monoclinic ZrO2 [P21/c], Hf on Zr's site next to N on O's site, charge 0, spin 1/2, on the O site with 3 Zr at a mean 2.09 Å, about C1 symmetry, nucleus: O with 3 Zr at 2.05 to 2.15 Å, 2.83 Å from the atom with the most spin / HSE (remark: this charge is never the stable one) / Fermi contact hyperfine coupling a_iso of ¹⁷O: -5.44 MHz / electron–nuclear dipolar coupling constant T for ¹⁷O (A∥ = A_iso + 2T): -4.04 MHz / integrated spin magnetization in the atom's Voronoi volume: 0.024 electrons / atomic s spin population ρs (PAW sphere): 0.001 electrons / l = 1 component of the spin population in the atom's PAW sphere: 0.019 electrons
β-Ga2O3, S atom occupying an O lattice site, charge +3, spin 1/2, on the O site with 3 Ga at a mean 1.91 Å, about C1 symmetry, nucleus: O with 3 Ga at 1.86 to 1.98 Å, 2.7 Å from the atom with the most spin / DD-PBE0 on HSE06 geometries (remark: this charge is never the stable one) / Fermi contact hyperfine coupling a_iso of ¹⁷O: -17.0 MHz / electron–nuclear dipolar coupling constant T for ¹⁷O (A∥ = A_iso + 2T): -11.7 MHz / electric quadrupole interaction constant eQV_zz/h of O-17: 4.19 MHz / integrated spin magnetization in the atom's Voronoi volume: 0.069 electrons
alpha-Al2O3 [R-3c, #167], Hg atom occupying an Al lattice site, charge 0, spin 1/2, about C1 symmetry, nucleus: O with 4 Al at 1.84 to 2.00 Å, 6.01 Å from the atom with the most spin / HSE / Fermi contact hyperfine coupling a_iso of ¹⁷O: -6.65 MHz / electron–nuclear dipolar coupling constant T for ¹⁷O (A∥ = A_iso + 2T): -3.74 MHz / electric quadrupole interaction constant eQV_zz/h of O-17: 2.16 MHz / electric field gradient asymmetry parameter: 0.75 / integrated spin magnetization in the atom's Voronoi volume: 0.021 electrons / atomic s spin population ρs (PAW sphere): 0.001 electrons
HfSiO4 [I41/amd], Mn on Hf's site, charge -2, spin 5/2, about D2d symmetry, nucleus: O with 1 Si at 1.60 Å, 1 Hf at 2.03 Å and 1 Mn at 2.42 Å, 2.42 Å from the atom with the most spin, mean of 4 alike / r²SCAN on HSE06 geometries (remark: in a test radical the isotropic part was over 25% off the all-electron value) / Fermi contact hyperfine coupling a_iso of ¹⁷O: -5.47 MHz / electron–nuclear dipolar coupling constant T for ¹⁷O (A∥ = A_iso + 2T): -1.22 MHz
zincite (ZnO), Cu–Li defect pair (Cu_Zn–Li_i), charge +1, spin 1/2, about C1 symmetry, nucleus: O with 1 Cu at 1.89 Å and 3 Zn at 1.98 to 2.04 Å, 1.89 Å from the atom with the most spin / HSE / Fermi contact hyperfine coupling a_iso of ¹⁷O: -23.9 MHz / electron–nuclear dipolar coupling constant T for ¹⁷O (A∥ = A_iso + 2T): -13.2 MHz / electric quadrupole interaction constant eQV_zz/h of O-17: -1.46 MHz / electric field gradient asymmetry parameter: 0.82 / integrated spin magnetization in the atom's Voronoi volume: 0.073 electrons / atomic s spin population ρs (PAW sphere): 0.003 electrons
bixbyite Y2O3, Hf atom occupying an Y lattice site, charge 0, spin 1/2, on the Y site with 6 O at a mean 2.28 Å, about C1 symmetry, nucleus: O with 4 Y at 2.21 to 2.29 Å, 4.47 Å from the atom with the most spin / PBEsol on HSE06 geometries / Fermi contact hyperfine coupling a_iso of ¹⁷O: -12.5 MHz / electron–nuclear dipolar coupling constant T for ¹⁷O (A∥ = A_iso + 2T): -2.91 MHz / integrated spin magnetization in the atom's Voronoi volume: 0.058 electrons
MgO [Fm-3m], F on O's site next to a vacancy of Mg, charge +2, spin 3/2, about C2v symmetry, nucleus: O with 6 Mg at 2.08 to 2.14 Å, 2.93 Å from the atom with the most spin, mean of 4 alike / DD-PBE0 on HSE06 geometries (remark: HSE06, which gave the structure, may spread the hole too far) / Fermi contact hyperfine coupling a_iso of ¹⁷O: -0.89 MHz / electron–nuclear dipolar coupling constant T for ¹⁷O (A∥ = A_iso + 2T): -1.57 MHz / electric quadrupole interaction constant eQV_zz/h of O-17: -0.67 MHz / integrated spin magnetization in the atom's Voronoi volume: 0.025 electrons
alpha-quartz SiO2 [P3221], S on O's site next to Zr on Si's site, charge +1, spin 1/2, about C1 symmetry, nucleus: O with 2 Si at 1.60 to 1.62 Å, 3.05 Å from the atom with the most spin, the higher in isotropic coupling's size of 2 such / DD-PBE0 on HSE06 geometries / Fermi contact hyperfine coupling a_iso of ¹⁷O: -3.06 MHz / electron–nuclear dipolar coupling constant T for ¹⁷O (A∥ = A_iso + 2T): -3.57 MHz / electric quadrupole interaction constant eQV_zz/h of O-17: -5.45 MHz / integrated spin magnetization in the atom's Voronoi volume: 0.020 electrons